First-principles data

a-InGaZnO4 (6.9 OH/nm²), band of the scissor of CH2 bonded to C and Zn (one mode per cell) at the reacting site after the step O-H* + ZnEt2 → O-ZnEt* + C2H6, 1.2 nm² cell / rev-vdW-DF2 (remark: such values missed their lab check in r2SCAN+rVV10; one small patch, and a learned potential made the glass; the product may have lower forms) / harmonic wavenumber: 1404 cm-1
Si28B6P4O75 glass (a borophosphosilicate with Si, B and P in the atomic proportions 14:3:2), reaction B-O + H2S → B-SH + H-O of one molecule with one B-O bond, at one 1.36 Å bond picked for a low product, with the attacked B bonded to 3 O, and the leaving O to 1 B and 1 Si at an angle of 149° to the bond, with the molecule beside it, before it reacts / r2SCAN+rVV10 (remark: the glass is a bond-switching model) / Bader charge of the attacked B: 2.44 e / Bader charge of the leaving O: -1.63 e / Bader charge of the molecule's S: 0.07 e / Bader charge of the transferred H: 0.02 e
reaction MoCp(CO)2(NO)* → Mo(cyclo[CCHCHCHCH])(CO)2(NO)* + H* on Mo(110) precovered with 4.6 NH per nm², 1.75 nm² cell / harmonic transition-state theory on optB88-vdW//rev-vdW-DF2 (remark: the same calculation in rev-vdW-DF2 missed its lab check on clean surfaces' barriers; the barrier may be far too high, as the path may not begin at the reactant's lowest pose; may be too fast, as any rise to the separated fragments isn't counted) / log10 of the reaction probability per collision from the gas (300 °C, if the layer doesn't block it): 0.0
gaseous ZrC20H40O5 in the saturated vapor over solid Zr2(thd)2(OiPr)6, molecular crystal, space group P-1, 1 formula unit per primitive cell, an ordered model of a disordered crystal / PBE0-D4//rev-vdW-DF2 (remark: the same calculation in rev-vdW-DF2 missed its lab check on differences between like compounds; melting and decomposition are ignored; this method overstates metal-organics' vapor pressures, on average over tenfold; a very soft mode may overstate the entropy and pressure) / mole fraction (at the temperature where the vapor pressure is 1 Torr): 0.63
amorphous In-Ga oxide (In:Ga = 2:1), O atom (bonded to 3 In; 3.47 Å from the defect) at an O vacancy (charge +2; the missing O was bonded to 4 In; nearest metals In at 2.1 Å, In at 2.2 Å, In at 2.4 Å, In at 2.7 Å and In at 3.2 Å) / HSE06 on r2SCAN geometries (remark: such values missed their lab check; a learned potential made the glass) / quadrupole coupling C_Q of ¹⁷O: 4.71 MHz
the reaction Ni(PF3)4* → Ni(PF3)3* + PF3* on Al/Ni-terminated NiAl(110) precovered with 1.8 CH3CH(CH2)CH3 per nm², 1.64 nm² cell / optB88-vdW//rev-vdW-DF2 (remark: the same calculation in rev-vdW-DF2 missed its lab check on clean surfaces' barriers; only an estimate, as no saddle converged) / activation barrier from the adsorbed reactant: 1.36 eV / energy of the transition state relative to the gas-phase reactant: 0.43 eV / energy of the transition state less that on the clean surface, both relative to the gas: -0.14 eV
iridium (Fm-3m, no. 225), (111) cleavage through a layer of substitutional Os on Ir sites, 3.91 Os per nm² or 1 per 4 primitive cells of the plane, neutral cell, cut between atomic planes 2.22 Å apart / r2SCAN / rigid separation energy (at a rigid opening of 0.25 Å): 0.592 J/m² / rigid separation energy (at a rigid opening of 0.45 Å): 1.446 J/m² / rigid separation energy (at a rigid opening of 0.65 Å): 2.302 J/m² / rigid separation energy (at a rigid opening of 0.9 Å): 3.205 J/m² / rigid separation energy (at a rigid opening of 1.4 Å): 4.358 J/m² / rigid separation energy (at a rigid opening of 2.2 Å): 5.067 J/m²
aqueous conversion of [Sb(H3SiO4)(OH)2] (trigonal pyramidal, singlet, ligand bound by 1 O, protonated at O ×3) to [Sb(H3SiO4)(OH)2(H2O)] (seesaw, singlet, ligand bound by 1 O, protonated at O ×3), balanced by liquid water; ligand, in any protonation state: silicate / ωB97M-V/SMD//B3LYP-D4 with no outer waters (remark: not checked against measurements) / standard Gibbs energy change at 25 °C: 9.9 kJ/mol
reaction CH3C(O)OOH + SiF2(OH)(CH3) → CH3COOH + SiF2(OH)(OCH3) in aqueous solution, undissociated molecules at 1 mol/L in pure water, no explicit solvent / ωB97M-V/SMD//B3LYP-D4 (remark: checked against only a few measurements) / Gibbs energy of reaction at 25 °C: -318.4 kJ/mol / electronic energy of reaction: -325.6 kJ/mol
zircon-type ZrSiO4, V_O-La_Zr complex, charge +2, spin 1/2, about C1 symmetry, nucleus: Zr with 8 O at 2.05 to 2.31 Å, 2.12 Å from the atom with the most spin / DD-PBE0 on HSE06 geometries (remark: the defect's images may have set the spin's place; the isotropic part lacks core polarization) / axial ⁹¹Zr hyperfine coupling b (A∥ = a + 2b): 0.47 MHz
amorphous In-Zn mixed oxide with a molar In-to-Zn ratio of 2:1, O atom (bonded to 3 In; 2.66 Å from the defect) at an O vacancy (charge +2; the missing O was bonded to 4 In and 1 Zn; nearest metals Zn at 2.3 Å, In at 2.4 Å, In at 2.4 Å, In at 2.5 Å and In at 2.8 Å) / r2SCAN (remark: such values missed their lab check; a learned potential made the glass; includes a lasting rearrangement of the glass) / quadrupole coupling C_Q of ¹⁷O: 6.00 MHz / field-gradient asymmetry η: 0.10
reaction of HF with In(OH)F(H2O)–NHIn(OH)2(H2O) (model compound for InN) that cleaves the In–N linkage in aqueous solution, 3 further explicit waters, etchant at 1 mol/L, a path on which the metal first binds the new group / r2SCAN-D4/SMD//B3LYP-D4 (remark: this method missed its lab check; includes the metal's uptake of water; the metal may hold too few waters; forms with a further bridge, which can be much lower, were left out) / Gibbs energy of the reactant complex relative to the separated reactants (25 °C): -73.7 kJ/mol / Gibbs energy of the first transition state relative to the separated reactants (In-F forms, 25 °C): -50.0 kJ/mol / Gibbs energy of the intermediate relative to the separated reactants (with the bond whole and a new group other than water on the metal, 25 °C): -83.7 kJ/mol / Gibbs energy of the product complex relative to the separated reactants (25 °C): -92.4 kJ/mol
reaction Co(iPr-amd)2* → Co(CH3CH(CH3)NC(CH2)NCH(CH3)CH3)(iPr-amd)* + H* on Co/Si-terminated CoSi2(110), iPr-amd: N,N'-diisopropylacetamidinate / RPBE//rev-vdW-DF2 (remark: this method puts whole depositions too far uphill; may be bound too weakly, as this method favours another spin) / reaction energy (each species adsorbed separately): -0.18 eV
intermetallic Ni2Al3 (P-3m1, no. 164), Cd_Al defect, the lowest of the inequivalent sites / optB86b-vdW on r2SCAN geometries (remark: not checked against measurements) / solution energy (against bulk Cd and bulk Al): 1.42 eV
amorphous In-Ga mixed oxide with a molar In-to-Ga ratio of 1:5, Ga atom (bonded to 4 O at 1.82 to 1.94 Å), defect-free, quenched sample 4 / HSE06 on r2SCAN geometries (remark: such values missed their lab check; a learned potential made the glass) / quadrupole coupling C_Q of ⁷¹Ga: 17.8 MHz
interstitial H near the interface of amorphous ZrO2 on amorphous Al2O3, 0.3 Å into the amorphous Al2O3 from interface 2, bonded to 1 O at charge +1, bonded to 2 Zr at charge -1 / HSE06 (remark: one site in one model; shallow levels aren't counted) / stable charge with the Fermi level at the VBM of amorphous ZrO2: 1 e / stable charge with the Fermi level at the CBM of amorphous ZrO2: -1 e
RuSi (Pm-3m), interstitial I, most stable site, I takes a site of Si and pushes that atom out, I next to 8 Ru and 7 Si, host Si displaced off the lattice sites, I taken from I2 gas / r2SCAN+rVV10 on rescaled r2SCAN geometries (remark: not checked against measurements; the small cell strains the interstitial, raising its energy) / solution energy (without zero-point energy): 12.38 eV / solution energy (with zero-point energy from r2SCAN): 12.40 eV
the aqueous cleavage of the Si-N bond of Si(OH)F2-NHSiH3 (a cluster model of silicon nitride) by two HF, 3 further explicit waters, etchant at 1 mol/L, its parts already together, associative path / DLPNO-CCSD(T)/CBS//B3LYP-D4 plus ωB97M-V/SMD solvation (remark: this method missed its lab check; no saddle was found, so a constrained structure stands in for it) / Gibbs energy of the third transition state relative to the separated reactants (Si-N breaks, 25 °C): -1.7 kJ/mol
amorphous In-Zn mixed oxide with a molar In-to-Zn ratio of 1:3, O atom (neighbours Zn at 1.94 Å (which has 3 O), Zn at 2.01 Å (4 O), Zn at 2.02 Å (4 O), Zn at 2.15 Å (4 O); 1.52 Å from the defect) at an O vacancy (charge +2; the missing O was bonded to 4 Zn; nearest metals Zn at 1.8 Å, Zn at 1.9 Å, Zn at 2.0 Å, Zn at 2.1 Å and Zn at 3.0 Å) / r2SCAN with half a core hole (remark: such values missed their lab check; a learned potential made the glass) / shift of the onset of the O K-edge absorption (relative to the same atom without the defect): -0.17 eV / shift of the centroid of the O K-edge absorption (relative to the same atom without the defect): -0.37 eV
hexagonal La2O3 (P-3m1), C on La's site, net spin 0 μB at charge -1 and 1 μB at charge -2, in a metastable form at charge -1 / DD-r2SCAN (remark: it has rearranged away from the named sites; one charge is never the lowest (negative U); the same atoms are lower as another defect; the host also self-traps holes; such values missed their lab check) / vertical emission energy if radiative (hole capture at charge -2): 3.39 eV
F_O in amorphous In-Ga-Zn-O (In:Ga:Zn = 4:2:3), at an O site originally bonded to In at 2.07 Å, In at 2.10 Å, In at 2.17 Å / HISS (remark: a learned potential made the glass; not checked against measurements; one site in one model) / Fermi level, counted upwards from the conduction band minimum, at which the ion takes two electrons and parts into a neutral O vacancy and a distant ion (charge +1): 0.40 eV
4H-SiC(0001), with one OH on each top Si atom, ordered monolayer of the silanetriol C11H26O4Si (O-H* + R-Si(OH)3 → O-Si(OH)2R* + H2O, R = 11-hydroxyundecyl) / rev-vdW-DF2 (remark: not checked against measurements; on the hexagonally stacked one of this polytype's two terraces; the silanes aren't cross-linked; a small difference, which magnifies errors) / reaction energy per added molecule (on going from 3.49 to 4.07 per nm², negative if favourable): -1.5 eV / reaction energy per added molecule (on going from 4.07 to 4.88 per nm², negative if favourable): 2.2 eV
alpha-quartz silica (P3221, no. 154), Pb_Si defect, charge -1, spin 1/2, about C1 symmetry, nucleus: O with 1 Si at 1.58 Å and 1 Pb at 2.10 Å, 2.1 Å from the atom with the most spin / HSE06 / net p spin on the atom (in its PAW sphere): 0.087 electrons
amorphous Ga-Zn mixed oxide with a molar Ga-to-Zn ratio of 1:5, O atom (bonded to 1 Ga and 3 Zn at 1.88 to 2.07 Å), defect-free, quenched sample 6 / r2SCAN (remark: such values missed their lab check; a learned potential made the glass; the sign means little, as η is near 1) / quadrupole coupling C_Q of ¹⁷O: 2.85 MHz / field-gradient asymmetry η: 0.97